Simulation summary

NiPdSi2 [P21/m], Ni 2p3/2 core electrons
functional: DFT-HSE06
binding energy from the Fermi level: 851.40 eV

L10 NiPt [P4/mmm], Ni 2p core electrons, reference: NiAl, in space group 221
functional: DFT-r2SCAN
binding energy from the Fermi level: 851.80 eV
binding energy shift: -1.00 eV
initial state part of the shift: -0.09 eV
screening part of the shift: -0.91 eV

LaNiO3 [R-3c], O 1s core level
functional: r²SCAN+U
binding energy from the Fermi level: 527.83 eV

fct CoPt, Pt 4f core electrons, reference: platinum, in space group 225
functional: DFT-r2SCAN
binding energy from the Fermi level: 71.68 eV
binding energy shift: 0.61 eV
initial state part of the shift: 0.15 eV
screening part of the shift: 0.46 eV

θ-copper dialuminide [I4/mcm], Cu 2p core electrons, reference: copper, in space group 225
functional: DFT-r2SCAN
binding energy from the Fermi level: 934.07 eV
binding energy shift: 1.37 eV
initial state part of the shift: 1.51 eV
screening part of the shift: -0.14 eV

Sc6Cu2O [P21/c], O 1s core level
functional: DFT-HSE06
binding energy from the Fermi level: 531.10 eV

Co2FeAl [P4/mmm], Co 2p core electrons, reference: CoTe2, in space group 164
functional: DFT-r2SCAN
binding energy from the Fermi level: 778.27 eV
binding energy shift: 0.21 eV
initial state part of the shift: 0.25 eV
screening part of the shift: -0.05 eV

Ti7MoN8 [Fm-3m], Mo 3d core electrons, reference: molybdenum, in space group 229
functional: DFT-r2SCAN
binding energy from the Fermi level: 228.38 eV
binding energy shift: 0.48 eV
initial state part of the shift: 0.82 eV
screening part of the shift: -0.34 eV

hexagonal vanadium disilicide, Si 2p core electrons, reference: silicon, in space group 227
functional: DFT-r2SCAN
binding energy from the Fermi level: 99.10 eV
binding energy shift: 0.31 eV
initial state part of the shift: 0.59 eV
screening part of the shift: -0.28 eV

γ-pentaniobium trisilicide, Nb 3d core electrons, reference: niobium, in space group 229
functional: DFT-r2SCAN
binding energy from the Fermi level: 202.96 eV
binding energy shift: 0.66 eV
initial state part of the shift: 0.67 eV
screening part of the shift: 0.00 eV

La2Rh7 [R-3m], Rh 3d core electrons, reference: rhodium, in space group 225
functional: DFT-r2SCAN
binding energy from the Fermi level: 306.61 eV
binding energy shift: -0.59 eV
initial state part of the shift: -0.68 eV
screening part of the shift: 0.09 eV

chalcopyrite cadmium tin arsenide, As 3d core electrons, reference: arsenic, in space group 166
functional: DFT-r2SCAN
binding energy from the Fermi level: 40.28 eV
binding energy shift: -1.42 eV
initial state part of the shift: -1.40 eV
screening part of the shift: -0.01 eV